- HF attack on a Zr(OH)<sub>2</sub>F-OZr(OH)<sub>3</sub> cluster representing ZrO<sub>2</sub> with Zr–O bond rupture in aqueous medium, 3 further explicit waters, etchant at 1 mol/L, an alternative to the lowest path found, a path on which the metal first binds the new group: ωB97M-V/SMD//B3LYP-D4 (remark: this method missed its lab check; the metal has fewer neighbors than in many solids, so may react far more easily than its film; the metal may hold too few waters; ωB97M-V's barriers on metals are below measured ones; forms with a further bridge, which can be much lower, were left out) activation free energy at 25 °C (largest rise from the reactants or any earlier minimum) 50.5 kJ/mol
- monoclinic (P21/c) HfO2 with Y on 6.25% of the cation sites, Si on 3.12% of the cation sites and compensating vacancies on 1.56% of the O sites, stress-free, one quasi-random Hf29Y2SiO63 cell: r2SCAN+rVV10 (remark: not checked against measurements) Hill bulk modulus, B<sub>H</sub> 189 GPa, arithmetic mean of the Voigt and Reuss shear moduli 88 GPa
- Ru(10-10) with one Ru atom 3.0 Å below the surface replaced by Si: RPBE on rescaled rev-vdW-DF2 geometries (remark: the same calculation in rev-vdW-DF2 missed its lab check on pure metals) ΔE<sub>sub</sub> (Si from Si(s), Ru to Ru(s)) -0.27 eV, E<sub>seg</sub> (vs. equivalent site 4.6 Å deep, negative when this site is preferred) 0.09 eV
- gaseous Ga(hmds)3, hmds: bis(trimethylsilyl)amido: PBE0-D3(BJ) Ga-L bond length (L bound through N) 1.854 Å, IAO charge on the central Ga 0.96 e, net atomic charge of the central gallium atom by Bader partitioning 1.71 e
- cyclo[CH<sub>2</sub>CH<sub>2</sub>CH<sub>2</sub>CH<sub>2</sub>CHCH] surface species on platinum (111): detailed balance with unit sticking on rev-vdW-DF2 (remark: this method missed its lab check on binding energies) common logarithm of the desorption rate coefficient k<sub>des</sub> in s⁻¹ at 200 °C 2.0, common logarithm of the desorption rate coefficient k<sub>des</sub> in s⁻¹ at 300 °C 4.6, common logarithm of the desorption rate coefficient k<sub>des</sub> in s⁻¹ at 400 °C 6.4
- β-Si<sub>3</sub>N<sub>4</sub>(0001) surface with 6.0 NH<sub>2</sub> groups and 6.0 NH groups per nm², etch step (*N)2(*NH)Zr(NH2) + HF(g) → (*N)2(*NH)ZrF + NH3(g) (HF replacing NH2; Zr in place of the reacting Si atom; the site also has a dative bond to *NH), 1.50 nm² cell: transition-state theory on HSE06-D3(BJ)//r2SCAN+rVV10 (remark: r2SCAN+rVV10 missed its lab check on barriers; a barrierless path may exist; a higher saddle may lie on the way; the products lie above the transition state; the saddle covers only a later part of the step; the saddle may be that of another motion) decadic logarithm of the rate coefficient in s⁻¹ for passage over the barrier from the path's initial configuration at 25 °C 9.0, decadic logarithm of the rate coefficient in s⁻¹ for passage over the barrier from the path's initial configuration at 250 °C 10.6, decadic logarithm of the rate coefficient in s⁻¹ for passage over the barrier from the path's initial configuration at 600 °C 11.5
- L10 PdZn: RPBE (remark: not checked against measurements) square of the intraband plasma energy along the a axis 36.0 eV², cc component of the squared intraband plasma frequency, (ħω_p,cc)² 74.6 eV²
- bare Mo(110) surface, inhibitor layer of pivalic acid (bound by tBuCOOH → C5H9O* + O* + ½ H2), 1.54 nm² cell: RPBE//r2SCAN+rVV10 (remark: r2SCAN+rVV10 missed its lab check on layers' densities and losses; the first product reacted further) saturation density of molecules, until sites are exhausted or further molecules bind over 2.0 eV more weakly than the first 2.6 molecules per nm²
- single gas-phase pair of neutral C and Ge atoms, lowest electronic state found, relative to the separate atoms: scalar-relativistic Hartree-Fock (remark: not checked against measurements) interatomic potential energy U(r) at r = 0.9 Å 50.54 eV, interatomic potential energy U(r) at r = 1 Å 31.90 eV, interatomic potential energy U(r) at r = 1.1 Å 19.65 eV, interatomic potential energy U(r) at r = 1.2 Å 11.44 eV, interatomic potential energy U(r) at r = 1.3 Å 6.169 eV, interatomic potential energy U(r) at r = 1.4 Å 2.429 eV
- Zr<sub>5</sub>CuBi<sub>3</sub> (space group P6<sub>3</sub>/mcm), r2SCAN structure: DFT (PBEsol) Fermi velocity averaged over the Fermi surface 3.69 ×10⁵ m/s
- MgCl<sub>2</sub> (10-14), reaction Mg(NH2)2* → Mg vacancy + Mg(NH2)2(g) at a top Mg atom (originally bonded to 5 Cl), 1.56 nm² cell: ωB97M-V//r2SCAN+rVV10 (remark: not checked against measurements) energy required for desorption of the etch product 4.37 eV
- amorphous indium gallium zinc oxide with an atomic ratio of In:Ga:Zn = 5:1:6, O atom (bonded to 1 In and 2 Zn; to 1 In and 3 Zn without the defect; 2.85 Å from the defect) at interstitial H (charge +1; as a hydroxyl; nearest metals Zn at 2.4 Å, Zn at 2.6 Å, In at 2.7 Å, In at 2.9 Å and Zn at 3.0 Å): DFT (r2SCAN) (remark: such values missed their lab check; a learned potential made the glass; the sign means little, as η is near 1) NQCC C_Q for ¹⁷O -2.80 MHz, EFG asymmetry parameter η 0.95
- Al substituting for Co at the coincidence interface of Si-terminated CoSi2(111) with β-Si3N4(0001), one solute atom per 0.49 nm², matched at 4:1 surface cells, rotated by 0°, Si3N4 strained by -1.2% and -1.2%: RPBE (remark: not checked against measurements; an idealized interface, with no sites tried inside the Si3N4) solute binding energy at the most stable site relative to a substitutional site in bulk CoSi<sub>2</sub>, negative if bound -1.06 eV
- CCCC on the Co/Si-terminated (100) surface of CoSi: RPBE//rev-vdW-DF2 (remark: the same calculation in rev-vdW-DF2 missed its lab check) formation energy relative to CH<sub>4</sub>(g) and H<sub>2</sub>(g) 9.10 eV
- F at the Σ9 (221)[1-10] symmetric tilt grain boundary in fcc Ir, substituting on the most open Ir site, one solute atom per 0.89 nm²: DFT (r2SCAN) (remark: this method missed its lab check) dopant or impurity segregation energy, bulk Ir substitutional site as zero (negative if trapped) -1.78 eV
- S substituting for Si at the (111) twin boundary in MnP-type NiSi, one solute atom per 1.14 nm²: DFT (PBEsol) (remark: not checked against measurements) solute binding energy at the most stable site relative to a substitutional site in bulk NiSi, negative if bound -0.55 eV